Calculated properties

## Ti-Cu compound Ti3Cu4 (#139), -0.5% uniaxial strain along [001]
DFT-r2SCAN results
lattice constant a: 3.120 Å
lattice constant c: 19.68 Å
density: 6.898 g/cm³
mean distance to the nearest neighbour: 2.574 Å
shortest distance from Cu to its first shell of neighbours: 2.539 Å
longest distance from Cu to its first shell of neighbours: 3.120 Å
observed: unstrained Ti3Cu4 (tetragonal, I4/mmm): a = 3.13, c = 19.94 Å

## Cd2Zn2S3Te (R3m)
SG4 results
bulk modulus: 58 GPa

## lithium vanadium selenide LiVSe3 (#8)
PBEsol+U results
remark: doubtful
mean electronic relative permittivity: 7.530
long-wavelength refractive index (mean over directions): 2.744

## TaW2C2 (Immm)
DFT-HSE06 results
lowest optical phonon at the zone centre (negative if imaginary): 120.2 cm⁻¹

## ordered AlP0.25As0.25Sb0.5 (#115)
DFT-PBEsol results
remark: without LO-TO splitting
highest zone-center phonon: 393 cm⁻¹

## Ga2ZnGeO6 (#146)
DFT-PBEsol results
bulk modulus: 205 GPa

## Sr2CaBN3 (#123)
DFT-PBEsol results
bulk modulus: 76 GPa

## thallium cadmium bismuth chloride TlCdBiCl6 (#149)
DD-r²SCANH results
computed smallest direct gap: 5.690 eV

## barium magnesium arsenide BaMg2As2 (#139)
PET-OMAD-S (machine-learned potential) results
volume: 25 Å³ per atom

## cesium platinum selenide CsPt2Se3 (#166)
SCAN results
computed smallest direct gap: 1.306 eV

## Na2SrSbF (#123)
DFT (LDA) results
electron effective mass: 0.17 electron masses

## NaC2N2Br (#12)
DFT-HSE06 results
volume: 19 Å³ per atom

## potassium gallium sulfide KGaS2 (#140)
MS-PBEl results
computed smallest direct gap: 3.674 eV

## ZrGe2O6 (#162)
r²SCAN+D3(BJ) results
remark: without LO-TO splitting
highest zone-center phonon: 776 cm⁻¹

## Mo6SiAs (Pm-3)
LAK results
density of states within about 0.2 eV of the Fermi level: 0.467 states/eV per atom

## Zr-Ru-Al compound ZrRu4Al3 (#123)
DFT-HSE06 results
density of states within about 0.2 eV of the Fermi level: 0.481 states/eV per atom
shear modulus (Hill average): 107.4 GPa
Young's modulus (Hill average): 276.0 GPa
elastic constant C11: 350.9 GPa
elastic constant C12: 147.6 GPa
elastic constant C13: 135.6 GPa

## Li5PO (#123)
DFT-HSE06 results
electron effective mass: 0.47 electron masses

## AgCdAsS4 (#82)
GW (G₀W₀@r²SCAN) results
computed band gap: 2.6 eV

## Ca-La-Pd-Ga compound CaLaPdGa (#216)
PET-OMat-S (machine-learned potential) results
formation energy: -0.6 eV per atom

## Ba2MnZn2As2O2 (I4/mmm), +1% biaxial strain in the (001) plane, other dimensions held
DFT-r2SCAN results
mean distance to the nearest neighbour: 2.475 Å
shortest distance from Mn to its first shell of neighbours: 2.132 Å
longest distance from Mn to its first shell of neighbours: 2.132 Å

## beryllium cadmium zinc telluride BeCd2Zn5Te8 (#160)
MACE-MPA-0 (machine-learned potential) results
elastic constant C44: 15.17 GPa
Poisson's ratio (Hill average): 0.320
longitudinal speed of sound in a polycrystal: 3.572 km/s
transverse speed of sound in a polycrystal: 1.837 km/s
elastic Debye temperature: 195.9 K

## Gd2MnCo2 (Immm)
MACE-MPA-0 (machine-learned potential) results
remark: not the ground state
bulk modulus: 75 GPa

## CuBSSe (Cc)
PBE0 results
remark: without LO-TO splitting
highest zone-center phonon: 666 cm⁻¹

## CdAlAsTe (R3m)
PET-OMAD-S (machine-learned potential) results
volume: 28 Å³ per atom